## chlorinated α-Al2O3(0001), with 5.1 terminal Cl and 5.1 bridging OH per nm², C atom (in C4H13N2Si; bonded to 3 H and N; C-N 1.50 Å; one of 2 alike) of the adsorbed product of the step O-H* + SiH(NMe2)3 → O-SiH(NMe2)2* + HNMe2, coverage 0.73 per nm²
r2SCAN ΔSCF on r2SCAN+rVV10 geometries results
remark: its lab check passed, but had no case like this; the product may have lower forms
core-level C 1s binding energy (from the vacuum level of the adsorbate-free surface, calibrated to one measured line): 292.51 eV

## bare (111)-oriented iridium surface, C atom (bonded to H and 2 C, and to Ir of the surface) of intact adsorbed (1,5-cyclooctadiene)(ethylcyclopentadienyl)iridium, surface coverage 0.63 nm⁻²
r2SCAN ΔSCF on r2SCAN+rVV10 geometries results
remark: its lab check passed, but had no case like this; partly dissociated, with a bond stretched by over 18%
core-level C 1s binding energy (from the Fermi level, calibrated to one measured line): 283.63 eV

## bare (0001)-oriented cobalt surface, C atom (bonded to O, and to 3 Co of the surface) of intact adsorbed CO, surface coverage 1.19 nm⁻²
r2SCAN ΔSCF on r2SCAN+rVV10 geometries results
core-level C 1s binding energy (from the Fermi level, calibrated to one measured line): 285.22 eV

## fluorinated wurtzite-phase ZnO(10-10) carrying 11.9 F/nm², C atom (bonded to 3 H and C; one of 2 alike) of intact adsorbed iPrOH, surface coverage 0.75 nm⁻²
PBEsol ΔSCF on r2SCAN+rVV10 geometries results
remark: its lab check passed, but had no case like this; the surface is metastable, as it has a lower form; a bond of the surface opens
core-level C 1s binding energy (from the vacuum level of the adsorbate-free surface, calibrated to one measured line): 290.94 eV

## clean (0001) surface of β-Si3N4, C atom (bonded to 3 H and C; C-C 1.54 Å; one of 3 alike) of intact adsorbed W(NtBu)2(NMe2)2, surface coverage 0.67 nm⁻²
HSE06 ΔSCF on r2SCAN+rVV10 geometries results
remark: its lab check passed, but had no case like this; the surface is metastable, as it has a lower form; partly dissociated, with a bond stretched by over 18%
core-level C 1s binding energy (from the vacuum level of the adsorbate-free surface, calibrated to one measured line): 291.03 eV

## bare (111)-oriented platinum surface, C atom (in C5MoO5; bonded to O, and to 3 Pt of the surface) of reacted Mo(CO)6 (split into C5MoO5 (on Pt) and CO (on Pt)), surface coverage 0.94 nm⁻²
PBEsol ΔSCF on r2SCAN+rVV10 geometries results
remark: its lab check passed, but had no case like this; other products may be lower
core-level C 1s binding energy (from the Fermi level, calibrated to one measured line): 285.91 eV

## Ru(0001), with a full layer of H in fcc hollows, C atom (bonded to 3 H and Al) of intact adsorbed AlMeCl2, coverage 0.99 per nm²
r2SCAN ΔSCF on r2SCAN+rVV10 geometries results
remark: its lab check passed, but had no case like this
core-level C 1s binding energy (from the Fermi level, calibrated to one measured line): 282.56 eV

## bixbyite (Ia-3) In2O3 with a hydroxylated (111) face carrying bridging OH at an areal density of 3.4 nm⁻², C atom (in C5H7O2; bonded to O and 2 C; one of 2 alike) of reacted acetylacetone (enol) (split into C5H7O2 (on In) and H (on O)), surface coverage 0.56 nm⁻²
r2SCAN ΔSCF on r2SCAN+rVV10 geometries results
remark: other products may be lower; less sure, as electrons probably drifted into a level that the hole pulls down
core-level C 1s binding energy (from the vacuum level of the adsorbate-free surface, calibrated to one measured line): 291.36 eV